{"compound": "Hf2V2C3", "space_group": "C2/m", "method": "DFT-PBEsol", "closest atom–atom distance [Å]": 2.008}
{"compound": "TiRu5Si4", "space_group": "P4/mmm", "system": "(101) surface, 11.5 Å film", "method": "r²SCAN+D3(BJ)-ATM", "D(E) averaged from about 0.2 eV below to about 0.2 eV above E_F [states/eV per atom]": 0.370}
{"compound": "Au6Ag", "space_group": "P4/mmm", "system": "zinc atom occupying a silver lattice site, 1 in 4", "method": "HSE12s", "D(E) averaged from about 0.4 eV below to about 0.4 eV above E_F [states/eV per atom]": 0.218}
{"compound": "Ba5Sr4Mg", "space_group": "P4/mmm", "system": "(110) surface, 6.1 Å film", "method": "DFT-PBEsol", "surface energy [J/m2]": 0.37}